Within PBEsol on r2SCAN geometries, Ca on Pt's site at the intrinsic stacking fault on (111) in cubic Pt (space group Fm3̄m) (remark: not checked against measurements) is found to have a segregation energy at the site closest to the fault plane (negative = bound) of -0.205 eV.

tetragonal Lu1 Os2 Si2 (space group I4/mmm) was studied in DFT-r2SCAN (remark: not checked against measurements), where its a-axis ρ₀λ figure of merit in the constant-mean-free-path approximation equals 13.4 ×10⁻¹⁶ Ω m², its resistivity–mean free path product for transport along c, constant-λ approximation equals 9.64 ×10⁻¹⁶ Ω m² and its orientation-averaged ρ₀λ figure of merit in the constant-mean-free-path approximation equals 11.8 ×10⁻¹⁶ Ω m².

Tetrakis(dimethylamido)zirconium adsorbed on a full inhibitor layer of (dimethylamino)trimethylsilane (bound by SiMe3(NMe2) → SiC5H14N* + ½ H2; 2.0 per nm²), less one molecule per cell, on W (110), bare (1.48 nm² surface unit cell) was studied in optB88-vdW//r2SCAN+rVV10 (remark: not checked against measurements), where its molecular E_ads, negative for exothermic adsorption equals -1.88 eV.

Within DFT-r2SCAN, orthorhombic Al3 Ni5 (space group Cmmm) (with lattice parameters ordered a < b) (remark: not checked against measurements) is found to have a squared Drude plasma frequency (ħω_p)² along a of 20.8 eV², a square of the intraband plasma energy along the b axis of 11.6 eV² and a (ħω_p,c)² of 18.6 eV².